At the transition-state theory on HSE06-D3(BJ)//r²SCAN+rVV10 level, the reaction Ru(tmm)(CO)3 → Ru(tmm)(CO)2* + CO (Ru(tmm)(CO)3 = tricarbonyl(trimethylenemethane)ruthenium) at a full inhibitor layer of HCOOH (bound by HCOOH + OH* → CHO2* + H2O; 4.1 per nm²), less one molecule per cell, on a-SiO2 with an OH site density of 4.1 sites/nm² (surface cell area 1.45 nm², p = 10 Pa) (remark: not checked against measurements; one patch of a glass that a learned potential made; the slab has a lower form; with estimated vibrations) shows a log10 of the site-normalised net rate (s⁻¹) at 150 °C, parallel reactions not considered of -17.4, a log10 of the site-normalised net rate (s⁻¹) at 250 °C, parallel reactions not considered of -14.4 and a log10 of the site-normalised net rate (s⁻¹) at 350 °C, parallel reactions not considered of -12.4.
At the transition-state theory on optB88-vdW//r²SCAN+rVV10 level, the reaction Mo(NMe2)4 → MoC8H24N4* (in which the surface's N-Si bond parts; Mo(NMe2)4 = tetrakis(dimethylamido)molybdenum) on amorphous Si3N4 with 4.3×10¹⁴ cm⁻² NH2 and 4.3×10¹⁴ cm⁻² NH (surface cell area 1.16 nm², p = 10 Pa) (remark: r2SCAN+rVV10 missed its lab check on sticking probabilities; a structure isn't fully relaxed; its edge-sharing tetrahedra may be unusually reactive; one patch of a glass that a learned potential made; other bonds change too; the adsorbed and transition states count from slightly different forms of the surface; the slab has a lower form; with estimated vibrations) shows a log10 of the site-normalised net rate (s⁻¹) at 150 °C, parallel reactions not considered of -9.3, a log10 of the site-normalised net rate (s⁻¹) at 250 °C, parallel reactions not considered of -8.0, a log10 of the site-normalised net rate (s⁻¹) at 350 °C, parallel reactions not considered of -7.2 and a log10 of the site-normalised net rate (s⁻¹) at 450 °C, parallel reactions not considered of -6.6.
According to transition-state theory on optB88-vdW//r²SCAN+rVV10, the reaction O-[C3H9Si]* + HfI4 → O-HfI3* + [C3H9Si]I at a full inhibitor layer of (dimethylamino)trimethylsilane (bound by SiMe3(NMe2) + H* → SiC3H9* + C2H7N; 2.5 per nm²), less one molecule per cell, on a-HfO2 with an OH site density of 6.7 sites/nm² (surface cell area 1.19 nm², p = 10 Pa) (remark: not checked against measurements; one patch of a glass that a learned potential made; with estimated vibrations) has a log10 of the site-normalised net rate (s⁻¹) at 150 °C, parallel reactions not considered of -3.7, a log10 of the site-normalised net rate (s⁻¹) at 250 °C, parallel reactions not considered of -3.4 and a log10 of the site-normalised net rate (s⁻¹) at 350 °C, parallel reactions not considered of -3.2.
At the transition-state theory on ωB97M-V//r²SCAN+rVV10 level, the reaction [C5H7O2]* + AlMe2(OiPr) → Me* + [C5H7O2]AlMe(OiPr)* (AlMe2(OiPr) = isopropoxodimethylaluminium) at a full inhibitor layer of acetylacetone (enol) (bound by Hacac + OH* → C5H7O2* + H2O; 3.6 per nm²) on a-Al2O3 with an OH site density of 7.2 sites/nm² (surface cell area 1.11 nm², p = 10 Pa) (remark: not checked against measurements; a higher saddle may lie on the way; a product has no bond to the surface, and might desorb; an unconfirmed saddle; one patch of a glass that a learned potential made; the slab has a lower form; with estimated vibrations) shows a log10 of the site-normalised net rate (s⁻¹) at 150 °C, parallel reactions not considered of -13.9, a log10 of the site-normalised net rate (s⁻¹) at 250 °C, parallel reactions not considered of -10.3 and a log10 of the site-normalised net rate (s⁻¹) at 350 °C, parallel reactions not considered of -9.3.
At the transition-state theory on r²SCAN+rVV10 level, the reaction Ru(EtCp)(NC4H4) → Ru(EtCp)* + NC4H4* (Ru(EtCp)(NC4H4) = (ethylcyclopentadienyl)(pyrrolyl)ruthenium) at a full inhibitor layer of acetylacetone (enol) (bound by Hacac → C5H7O2* + ½ H2; 2.5 per nm²) on Ru (0001), bare (surface cell area 1.57 nm², p = 10 Pa) (remark: not checked against measurements; an unconfirmed saddle; the inhibitors move aside, over an unknown barrier; the product can fall back, so it assumes a further step that takes 1 s; the top may be a constrained point on the way into the layer; with estimated vibrations) shows a log10 of the site-normalised net rate (s⁻¹) at 150 °C, parallel reactions not considered of -23.6, a log10 of the site-normalised net rate (s⁻¹) at 250 °C, parallel reactions not considered of -21.7 and a log10 of the site-normalised net rate (s⁻¹) at 350 °C, parallel reactions not considered of -20.3.
At the transition-state theory on optB88-vdW//r²SCAN+rVV10 level, the reaction [I]* + HfCl4 → Cl* + [I]HfCl3 at a full inhibitor layer of iodoethane (bound by EtI → C2H4* + I* + ½ H2; 2.7 per nm²) on W (110), bare (surface cell area 1.48 nm², p = 10 Pa) (remark: not checked against measurements; no saddle was found; the products lie above the transition state; with estimated vibrations) shows a log10 of the site-normalised net rate (s⁻¹) at 150 °C, parallel reactions not considered of -4.5, a log10 of the site-normalised net rate (s⁻¹) at 250 °C, parallel reactions not considered of -2.7 and a log10 of the site-normalised net rate (s⁻¹) at 350 °C, parallel reactions not considered of -1.6.
According to transition-state theory on rev-vdW-DF2//r²SCAN+rVV10, the reaction GaMe3 → GaMe2* + Me* (GaMe3 = trimethylgallium) on bare TiN(100) (1.16 nm² cell, gas at 10 Pa) (remark: this method missed its lab check on sticking probabilities; the product can fall back, so it assumes a further step that takes 1 s; the saddle may be that of another motion; with estimated vibrations) has a log10 of the site-normalised net rate (s⁻¹) at 150 °C, parallel reactions not considered of -8.6, a log10 of the site-normalised net rate (s⁻¹) at 250 °C, parallel reactions not considered of -9.8, a log10 of the site-normalised net rate (s⁻¹) at 350 °C, parallel reactions not considered of -10.7 and a log10 of the site-normalised net rate (s⁻¹) at 450 °C, parallel reactions not considered of -11.2.
According to transition-state theory on optB88-vdW//r²SCAN+rVV10, the reaction Hf(NMe2)4 → Hf(NMe2)3* + NMe2* (Hf(NMe2)4 = tetrakis(dimethylamido)hafnium) at a full inhibitor layer of acetic acid (bound by AcOH → C2H3O2* + ½ H2; 6.7 per nm²), less one molecule per cell, on Cu (111), bare (surface cell area 1.48 nm², p = 10 Pa) (remark: not checked against measurements; the inhibitors move aside, over an unknown barrier; the product can fall back, so it assumes a further step that takes 1 s; with estimated vibrations) has a log10 of the site-normalised net rate (s⁻¹) at 150 °C, parallel reactions not considered of -11.9, a log10 of the site-normalised net rate (s⁻¹) at 250 °C, parallel reactions not considered of -13.1 and a log10 of the site-normalised net rate (s⁻¹) at 350 °C, parallel reactions not considered of -14.0.
According to transition-state theory on r²SCAN+rVV10, the reaction MoCl5 → MoCl4* + Cl* at a full inhibitor layer of thiophene (bound by thiophene → C4H4S*; 2.6 per nm²), less one molecule per cell, on Mo (110), bare (surface cell area 1.54 nm², p = 10 Pa) (remark: not checked against measurements; an upper limit; with estimated vibrations) has a log10 of the site-normalised net rate (s⁻¹) at 250 °C, parallel reactions not considered of 4.1, a log10 of the site-normalised net rate (s⁻¹) at 400 °C, parallel reactions not considered of 4.1 and a log10 of the site-normalised net rate (s⁻¹) at 550 °C, parallel reactions not considered of 4.0.